Q: What does r²SCAN give for K3HgO [P21/m]?
A: The shear modulus μ is 7 GPa and the Young's modulus E is 17 GPa.

Q: What does r²SCAN+rVV10 give for a (100)-oriented LaSbS<sub>3</sub> surface [P2<sub>1</sub>/c]?
A: The valence band maximum below the vacuum level is 5.15 eV.

Task: estimate the r²SCAN result for a (001)-oriented Hf<sub>2</sub>Sc<sub>2</sub>N<sub>3</sub> surface [C2/m].
Answer: vacuum work function 3.06 eV

Task: estimate the HSE result for Sr6Nb2O11 [P1].
Answer: calculated E<sub>g</sub>^dir 5.12 eV

Q: What does r²SCAN give for ilmenite CdSnO3 [R-3]?
A: The κ<sub>lat</sub> along the a axis at 300 K from the phonon Boltzmann equation in r2SCAN is 9.27 W/m·K, the phonon thermal conductivity along b at 300 K from r²SCAN Boltzmann transport calculations is 9.27 W/m·K, the κ<sub>ph</sub> ∥ c (300 K, BTE, r2SCAN) is 6.43 W/m·K, the thermal-conductivity-weighted median phonon mean free path at 300 K from r2SCAN BTE calculations is 77.6 nm, the κ<sub>L</sub> (avg., isotopically pure, 300 K, r2SCAN-BTE) is 8.44 W/m·K and the four-phonon contribution to the total scattering rate of heat-carrying phonons at 300 K (BTE, r2SCAN) is 8.4 %.

Q: What does r²SCAN+rVV10 give for InYSe<sub>2</sub> [R-3m]?
A: The ΔE<sub>f</sub> is -1.50 eV/atom.

Q: What does r²SCAN give for a (101)-oriented CuZr<sub>2</sub>Si<sub>2</sub> surface [C2/m]?
A: The vacuum work function is 3.95 eV.

Q: What does Boltzmann equation in r²SCAN+U, with Ga's mass set to 52 give for GaSbO4 [Cmmm] (temperature: 300, mass of: Ga, mass: 52.0)?
A: The average lattice thermal conductivity at 300 K (BTE, r2SCAN+U) with the atomic mass of one element changed is 34.49 W/m·K, the lattice thermal conductivity along the most conductive direction at 300 K from the Boltzmann transport equation (r2SCAN+U, atomic mass of one element changed) is 47.89 W/m·K, the lowest directional κ<sub>L</sub> at 300 K (r2SCAN+U, phonon BTE, one element's mass altered) is 18.87 W/m·K, the κ<sub>L</sub>,max/κ<sub>L</sub>,min at 300 K with the mass of one element modified (r²SCAN+U, BTE) is 2.54, the mean lattice thermal conductivity κ<sub>l</sub> at 300 K with all elements monoisotopic and one assigned a different mass (Boltzmann transport, r2SCAN with a Hubbard U) is 34.88 W/m·K and the mean relative phonon linewidth at 300 K (BTE, r2SCAN+U, one element's mass changed) is 0.90 %.

Task: estimate the r²SCAN result for U<sub>2</sub>BaO<sub>7</sub> [I4<sub>1</sub>/amd].
Answer: ΔE<sub>f</sub> -3.38 eV/atom
Measurements on it find a formation enthalpy of -3237.2 kJ/mol (298.15 K, solution calorimetry).

Q: What does r²SCAN give for Al<sub>3</sub>GaO<sub>6</sub> [P-1]?
A: The shear modulus μ is 104 GPa and the Young's modulus E is 266 GPa.

Q: What does Boltzmann equation in r²SCAN+rVV10 give for GaAgTeSe [Cc]?
A: The ratio of coherence conductivity κ<sub>c</sub> to total lattice thermal conductivity κ<sub>L</sub> at 300 K (BTE with the r2SCAN functional) is 10.96 %, the ratio of maximum to minimum directional lattice thermal conductivity at 300 K from the Boltzmann transport equation with the r2SCAN functional is 1.10, the lowest directional κ<sub>L</sub> at 300 K (r2SCAN, phonon BTE) is 0.87 W/m·K, the average relative linewidth ⟨Γ/ω⟩ at 300 K from the r2SCAN phonon Boltzmann equation is 4.26 % and the average lattice thermal conductivity at 300 K (r2SCAN+rVV10) is 0.921 W/m·K.

Task: estimate the r²SCAN+rVV10 result for Ge<sub>4</sub>SiS<sub>6</sub> [Cc].
Answer: cell volume per atom 23.7 A^3/atom

Task: estimate the HSE result for MgZnSeS [P3m1].
Answer: calculated E<sub>g</sub> 3.09 eV

Task: estimate the r²SCAN result for LiMnN2 [I-42d].
Answer: cell volume per atom 10.7 A^3/atom

Q: What does r²SCAN+rVV10 give for tetragonal ZrOS?
A: The ρ<sub>calc</sub> is 5.64 g cm⁻³, the E<sub>hull</sub> (compound itself excluded from the hull) is 8 meV per atom and the E<sub>coh</sub> is 6.81 eV/atom.
In the lab, ZrOS (phase not stated) shows a density of 4.87 g/cm³.

Task: estimate the Meep, on r²SCAN+rVV10 result for NbAg<sub>3</sub>Te<sub>4</sub> [P-43m] (gap: own, wavelength: 365, period: 100, width: 30, height: 150).
Answer: polarization contrast ratio of the wire grid at a wavelength of 365 nm 20.0 dB and wire grid polariser transmission at 365 nm 69 %